Calculated properties

formula & space group & case & functional & remark & result \\
\hline
monoclinic Ge₂Si & Cm & neutral Ge-site vacancy (VGe) (next to 1 Ge and 3 Si), in the germanium-rich limit, using a cell of 30 atoms & r2SCAN & doubtful: it includes the strain energy of another functional's geometry & formation energy 4.04 eV \\
orthorhombic Ta₂NbC₃(010) & Immm & t_film = 9.0 Å & PBE & - & average nearest-neighbor distance ⟨d_NN⟩ 2.139 Å; extent of the slab's atomic coordinates along the surface normal 6.826 Å; separation of the closest pair of atoms 2.047 Å \\
Cs2Se3 & Cmc21 & - & HSE06@PBE & - & calculated energy band gap 1.47 eV \\
trigonal ordered Cd₀.₅Zn₀.₅S(11-20) & P3m1 & t_film = 8.0 Å & PBEsol & - & electron affinity 4.14 eV \\